According to r2SCAN, Sc2Zn2In (Cmmm) has an imaginary part of the dielectric constant due to interband transitions at 0.5 eV of 60, an imaginary part of the dielectric constant due to interband transitions at 0.75 eV of 26, an imaginary part of the dielectric constant due to interband transitions at 1 eV of 16, an imaginary part of the dielectric constant due to interband transitions at 1.25 eV of 16, an imaginary part of the dielectric constant due to interband transitions at 1.5 eV of 16 and an imaginary part of the dielectric constant due to interband transitions at 2 eV of 14. According to r2SCAN, InAuMgCa (Cmc2_1) has a minimum magnesium–gold bond distance d_min of 2.77 Å, a minimum gold–indium bond distance d_min of 2.81 Å and a minimum calcium–gold bond distance d_min of 3.00 Å. According to r2SCAN, IrRhRuV (Pmmm) has a shear modulus G of 183 GPa, a Young's modulus of 458 GPa, a transverse contraction ratio of 0.25, a D_calc of 13.7 g/cm3, a K of 311 GPa and an elastic anisotropy (universal index) of 0.64. According to r2SCAN, Ga2Au3Ag2 (C2/m) has an imaginary part of the dielectric constant due to interband transitions at 0.5 eV of 91, an imaginary part of the dielectric constant due to interband transitions at 0.75 eV of 75, an imaginary part of the dielectric constant due to interband transitions at 1 eV of 51, an imaginary part of the dielectric constant due to interband transitions at 1.25 eV of 40, an imaginary part of the dielectric constant due to interband transitions at 1.5 eV of 33 and an imaginary part of the dielectric constant due to interband transitions at 2 eV of 19. According to r2SCAN, YPt5Ge2 (Immm) has an average volume per atom of 17.2 Å^3/atom. At the r2SCAN level, Cr2YLiO8 (I-4m2) shows a r2SCAN band gap before spin-orbit correction of 2.39 eV. According to r2SCAN+rVV10, C11H19N4O4P (P-1) has an electron DOS mass mde of 14 m_e, a conduction-band effective DOS at 300 K of 1.2e+21 per cm³, an energy offset of the second conduction band from the first of 0.00 eV, a valence band DOS mass of 13 m_e, an effective density of states at the valence band edge at 300 K of 1.2e+21 per cm³ and an energy spacing of the two uppermost valence bands of 0.22 eV. At the r2SCAN level, MgNiAl5 (P4/mmm) shows a real part of the dielectric function at 633 nm of -18 and an imaginary part of the dielectric function at 633 nm of 35. At the r2SCAN+U level, TaMnMg2O6 (P2_1/m) shows an average Mg Bader charge of 1.77 e, an average Mn Bader charge of 1.85 e, an average Ta Bader charge of 3.00 e and an average O Bader charge of -1.40 e. At the r2SCAN+rVV10 level, AcCs3Sb2O6 (P-3m1) shows an average volume per atom of 23.6 Å^3/atom. According to r2SCAN, Ti2ZnN (R-3m) has an imaginary part of the dielectric constant due to interband transitions at 3 eV of 14 and an imaginary part of the dielectric constant due to interband transitions at 5 eV of 8.7. According to r2SCAN+U, PuMnSrO6 (P-31c) has a n(Mn 3d) per atom summed over filled states of 4.8, a centre of gravity of the occupied Mn 3d states with respect to the top of the valence band of -4.07 eV, a n(Pu 6d) per atom summed over filled states of 1.5, a centre of gravity of the occupied Pu 6d states with respect to the top of the valence band of -3.78 eV, a n(Pu 5f) per atom summed over filled states of 4.7 and a centre of gravity of the occupied Pu 5f states with respect to the top of the valence band of -1.91 eV. According to r2SCAN+rVV10, C8H8Cl4N4Zn (Cmcm) has an electric field gradient (EFG) Vzz at zinc nuclei of -1.75 ×10²¹ V/m², a Zn quadrupolar asymmetry parameter ηQ of 0.16, a size of the Zn NMR quadrupolar coupling CQ of 5.16 MHz, a highest pure quadrupole resonance frequency of zinc of 1.54 MHz, an electric field gradient (EFG) Vzz at nitrogen nuclei of -4.68 ×10²¹ V/m² and a N quadrupolar asymmetry parameter ηQ of 0.50. According to r2SCAN, Ta4CuB (P4/mcc) has an abs. cross section per particle volume (small sphere in water, 400–700 nm) of 14 μm²/μm³ and an abs. cross section per particle volume (small sphere in water, 700–1350 nm) of 4.2 μm²/μm³. At the r2SCAN+U level, BaFe2(SeO3)4 (P2/c) shows an elastic stiffness C11 of 82.2 GPa, an elastic stiffness C12 of 43.8 GPa, an elastic stiffness C13 of 26.3 GPa, an elastic stiffness C22 of 118 GPa, an elastic stiffness C23 of 28.2 GPa and an elastic stiffness C33 of 94.9 GPa. At the r2SCAN level, Cs3AsO4 (Pnma) shows a ratio of bulk to shear moduli (K/G) of 2.42, a P-wave velocity VP of 3.16 km/s, a vt of 1.63 km/s, an average sound velocity of 1.83 km/s, a characteristic Debye temperature Θ of 190 K and a theoretical minimum κL of 0.44 W/(m K).